Simulation summary

- rhombohedral GaAl₆As₇ in R3m, rhombohedral: PET-OMat-S (machine-learned potential) bulk modulus B 66 GPa
- TaFeRh2 in P4/mmm: PBEsol+SOC net magnetization 0.4 Bohr magnetons per atom
- Sr2Ag in I4/mmm: DFT (r2SCAN) crystal density 4.158 g/cm^3, average nearest-neighbor distance 3.378 Å, lattice constant a 3.960 Å, c-axis length 14.42 Å, Sr-site bond length averaged over the 9 nearest neighbours 3.682 Å
- rhombohedral Cd₃Zn₄Se₇ in R3m, rhombohedral, -1% biaxial strain in the (0001) plane: r2SCAN+D4 mean atomic volume 25 Å3/atom
- rhombohedral VTi₂Se₆ in R3̄, rhombohedral: HSE06+D3(BJ) net magnetization 0.1 Bohr magnetons per atom
- monoclinic Sn₂O₃ in C2/m, monoclinic, +2% biaxial strain in the (001) plane: rVV10 mean atomic volume 17 Å3/atom
- orthorhombic SiC in I2₁2₁2₁, orthorhombic, -0.5% biaxial strain in the (001) plane: non-SCC DFTB (tight binding) E_strain 0.686 meV atom⁻¹, mean in-plane normal stress in the tension-positive convention -1.768 GPa
- rhombohedral In₂Ga₃As₃Sb₂ in R3m, rhombohedral, on the lattice of In2Ga3P3Sb2: MACE-MPA-0 (machine-learned potential) (remark: without LO-TO splitting) top zone-centre optical mode 256 cm⁻¹
- VIr3 in Pm-3m: r2SCAN+rVV10 density of states within about 0.4 eV of the Fermi energy 0.588 states/eV per atom
- rhombohedral LaIrCuZn in R3m, rhombohedral: DFT (PBEsol) density of states within about 0.2 eV of the Fermi energy 0.519 states/eV per atom, average Fermi velocity 4.171 10⁵ m/s, isotropic shear modulus μ (Hill approximation) 33.74 GPa, E_VRH 90.20 GPa, C11 155.2 GPa, C12 73.61 GPa
- tetragonal HfNiGe₂ in P4/nmm, tetragonal: hybrid DFT (HSE06) mean atomic volume 16 Å3/atom
- LiFe2IO6 in R3, on the lattice of LiNi2IO6: DFT (r2SCAN) largest local magnetic moment (spin contribution) 3.865 μB
- orthorhombic SO₂ in Fdd2, orthorhombic: hybrid DFT (HSE06) theoretical Eg 5.0 eV
- monoclinic YSc₅N₄ in C2/m, monoclinic: DFT (PBEsol) bulk modulus B 123 GPa
- LaNb2Al4 in I4/mmm: hybrid DFT (HSE06) E_form -0.4 eV per atom
- BaHfBi2 in R-3m: hybrid DFT (HSE06) density of states within about 0.2 eV of the Fermi energy 0.154 states/eV per atom, average Fermi velocity 6.038 10⁵ m/s, isotropic shear modulus μ (Hill approximation) 26.47 GPa, E_VRH 67.05 GPa, C11 79.15 GPa, C12 24.38 GPa